DFT results

[PBEsol] hexagonal Al₃V₃N₈ (space group P-6), -0.8% [1-100] uniaxial strain (remark: doubtful): DOS within ~0.4 eV of EF = 0.164 states/eV per atom
[RPBE] ZrTaC (space group R3m): volume per atom = 15.7 Å³/atom
[LDA] orthorhombic Cd₃Mg₄O₇ (space group Imm2), uniaxial ε_[010] = +1%, ε⊥ = 0: electron effective mass = 0.22 mₑ
[PBE] cubic ordered Mg₂Ge₀.₅Si₀.₅O₄ (space group F-43m): E_form = -2.50 eV/atom
[MACE-MPA-0 (machine-learned potential)] tetragonal CaPd₂Si₂ (space group I4/mmm): E_form = -0.80 eV/atom
[PET-MAD-S 1.6 (machine-learned potential)] rhombohedral TiMoC₂ (space group R-3m), +2.4% [0001] uniaxial strain: volume per atom = 10.3 Å³/atom
[SevenNet-l3i5 (machine-learned potential)] ScGa3O6 (space group R3): bulk modulus = 183 GPa
[HSE06@PBE] corundum-type In₂O₃ (space group R-3c), (0001) biaxial strain, ε∥ = +2%, ε⊥ = 0: calculated direct band gap = 2.143 eV [experiment: unstrained In2O3 (cubic, Ia-3): band gap 2.8 eV]